{"formula": "β-Ga₂O₃", "sg": "C2/m", "case": "point defect S_O, Cs-symmetric center with net charge 0 at a 3-coordinated oxygen position", "xc": "RPBE at r2SCAN's lattice", "d_min(S–Ga) at the defect [Å]": 2.185}